DFT results

transition-state theory on ωB97M-V//r2SCAN+rVV10 run on non-crystalline SiO2 with 4.1 surface OH groups per square nanometer, H2O adsorbed on a full inhibitor layer of trimethoxy(phenyl)silane (bound by SiPh(OMe)3 + H* → SiC8H11O2* + CH4O; 2.1 per nm²), 1.45 nm² cell (remark: r2SCAN+rVV10 missed its lab check on layers' densities and losses; one patch of a glass that a learned potential made; the slab has a lower form) finished: Arrhenius activation energy Ea,des for desorption of the intact molecule, T = 250 °C = 0.59 eV, log10 k_des (k_des in s⁻¹) for desorption of the intact molecule at 150 °C = 9.5, log10 k_des (k_des in s⁻¹) for desorption of the intact molecule at 250 °C = 10.9, log10 k_des (k_des in s⁻¹) for desorption of the intact molecule at 350 °C = 11.8, log10 k_des (k_des in s⁻¹) for desorption of the intact molecule at 450 °C = 12.4
transition-state theory on ωB97M-V//r2SCAN+rVV10 run on non-crystalline HfO2 with 6.7 surface OH groups per square nanometer, trimethylgallium adsorbed on a full inhibitor layer of aniline (bound by aniline + OH* → C6H6N* + H2O; 4.2 per nm²), 1.19 nm² cell (remark: not checked against measurements; one patch of a glass that a learned potential made; with estimated vibrations) finished: Arrhenius activation energy Ea,des for desorption of the intact molecule, T = 250 °C = 0.52 eV, log10 k_des (k_des in s⁻¹) for desorption of the intact molecule at 150 °C = 9.9, log10 k_des (k_des in s⁻¹) for desorption of the intact molecule at 250 °C = 11.1, log10 k_des (k_des in s⁻¹) for desorption of the intact molecule at 350 °C = 11.9
transition-state theory on optB88-vdW//r2SCAN+rVV10 run on clean ruthenium (0001) surface, bis(ethylcyclopentadienyl)ruthenium adsorbed on a full inhibitor layer of (diethylamino)trimethylsilane (bound by SiMe3(NEt2) → SiC7H18N* + ½ H2; 1.9 per nm²), less one molecule per cell,, 1.57 nm² cell (remark: not checked against measurements; the inhibitors move aside, over an unknown barrier; with estimated vibrations) finished: Arrhenius activation energy Ea,des for desorption of the intact molecule, T = 250 °C = 2.58 eV, log10 k_des (k_des in s⁻¹) for desorption of the intact molecule at 150 °C = -12.3, log10 k_des (k_des in s⁻¹) for desorption of the intact molecule at 250 °C = -6.4, log10 k_des (k_des in s⁻¹) for desorption of the intact molecule at 350 °C = -2.4
transition-state theory on optB88-vdW//r2SCAN+rVV10 run on bare W(110), dicarbonyl(methylcyclopentadienyl)(nitrosyl)molybdenum adsorbed on a full inhibitor layer of aniline (bound by aniline → C6H6N* + ½ H2; 2.7 per nm²), 1.48 nm² cell (remark: not checked against measurements; with estimated vibrations) finished: Arrhenius activation energy Ea,des for desorption of the intact molecule, T = 250 °C = 0.86 eV, log10 k_des (k_des in s⁻¹) for desorption of the intact molecule at 150 °C = 7.6, log10 k_des (k_des in s⁻¹) for desorption of the intact molecule at 250 °C = 9.6, log10 k_des (k_des in s⁻¹) for desorption of the intact molecule at 350 °C = 10.9
transition-state theory on rev-vdW-DF2//r2SCAN+rVV10 run on bare TiN(100) slab, bis(ethylcyclopentadienyl)ruthenium adsorbed on a full inhibitor layer of benzaldehyde (bound by benzaldehyde → benzaldehyde*; 2.2 per nm²), less one molecule per cell,, 1.78 nm² cell (remark: not checked against measurements; with estimated vibrations) finished: Arrhenius activation energy Ea,des for desorption of the intact molecule, T = 250 °C = 1.25 eV, log10 k_des (k_des in s⁻¹) for desorption of the intact molecule at 150 °C = 3.3, log10 k_des (k_des in s⁻¹) for desorption of the intact molecule at 250 °C = 6.2, log10 k_des (k_des in s⁻¹) for desorption of the intact molecule at 350 °C = 8.1